Formula, System, Method, Remark, Result
bilayer of a-HfO₂ on top of a-In₂O₃, "added N atom (bonded to 1 H at 1.02 Å, 1 O at 1.40 Å and 2 In at 2.13 to 2.16 Å; 1.1 Å into the amorphous In2O3 from the interface) at an O vacancy with added NH (charge +2; 1.3 Å into the amorphous In2O3 from the interface) in a stack", PBEsol ΔSCF on HSE06 geometries, atoms' shifts narrowly missed their lab check; one small model of the interface; includes a wider rearrangement of the stack, "core-level N 1s binding energy (from the valence band maximum of amorphous In2O3, calibrated to one measured line) 398.19 eV"
clean RuAl(110), "N atom (bonded to 2 C and Zr, and to Ru of the surface; one of 2 alike) of intact adsorbed Zr(NMe2)4, surface concentration Γ = 1.00 nm⁻²", r2SCAN ΔSCF on r2SCAN+rVV10 geometries, "its lab check passed, but had no case like this", "core-level N 1s binding energy (from the Fermi level, calibrated to one measured line) 398.43 eV"
TiN(001)–amorphous Al₂O₃–TiN(001) junction with O added at an areal density of 5.2 nm⁻², N atom (bonded to 5 Ti at 2.04 to 2.17 Å; 4.0 Å from the defect's centre; in the electrode's outer plane) at La on Al's site (3.6 Å into the amorphous Al2O3 from the electrode's outer plane) in a stack, LAK ΔSCF on r2SCAN geometries, "atoms' shifts narrowly missed their lab check; one small model of the interface; the stack has a lower, rebuilt form; includes a wider rearrangement of the stack; atoms move off their sites", "core-level N 1s binding energy (from the Fermi level, calibrated to one measured line) 396.22 eV; core-level N 1s binding-energy shift (relative to the mean line inside the electrode without the defect) -1.02 eV"
clean Si(100)-p(2×2) surface with asymmetric dimers, "N atom (bonded to 2 C and Si, and to Si of the surface) of intact adsorbed SiMe3(NMe2), surface concentration Γ = 0.85 nm⁻²", PBEsol ΔSCF on r2SCAN+rVV10 geometries, "its lab check passed, but had no case like this", "core-level N 1s binding energy (from the vacuum level of the adsorbate-free surface, calibrated to one measured line) 405.45 eV"
"gaseous N,N'-diisopropylacetamidine (HiPr-amd)", "N atom (bonded to 2 C), isolated molecular species", PBEsol ΔSCF on r2SCAN+rVV10 geometries, -, "core-level N 1s binding energy (from the vacuum level, calibrated to one measured line) 402.89 eV; core-level N 1s binding-energy shift (relative to N bonded to 3 H in gaseous NH3) -2.63 eV"
clean TiN(100), "surface N atom (bonded to 5 Ti, and to Si of the adsorbate; level with the adsorbate-free surface's top heavy atom) beside intact adsorbed SiH4, surface concentration Γ = 0.86 nm⁻²", PBEsol ΔSCF on r2SCAN+rVV10 geometries, "its lab check passed, but had no case like this", "core-level N 1s binding energy (from the Fermi level, calibrated to one measured line) 397.68 eV; core-level N 1s binding-energy shift (relative to the substrate's own line) 0.24 eV"
adsorbate-free β-Si₃N₄(0001), "surface N atom (bonded to 2 Si, and to C of the adsorbate; 0.3 Å below the adsorbate-free surface's top heavy atom; one of 2 alike) beside intact adsorbed aniline, surface concentration Γ = 0.67 nm⁻²", r2SCAN ΔSCF on r2SCAN+rVV10 geometries, "its lab check passed, but had no case like this; the surface is metastable, as it has a lower form", "core-level N 1s binding energy (from the vacuum level of the adsorbate-free surface, calibrated to one measured line) 402.95 eV; core-level N 1s binding-energy shift (relative to the substrate's own line) 0.32 eV; initial-state part of the N 1s shift (relative to the substrate's own line) 0.11 eV; final-state (screening) part of the N 1s shift (relative to the substrate's own line) 0.21 eV"
"Ir(111), with a quarter layer of O in fcc hollows (2×2)", "N atom (bonded to 2 C and Hf; one of 2 alike) of intact adsorbed Hf(NMe2)4, coverage 0.98 per nm²", PBEsol ΔSCF on r2SCAN+rVV10 geometries, "its lab check passed, but had no case like this", "core-level N 1s binding energy (from the Fermi level, calibrated to one measured line) 397.62 eV"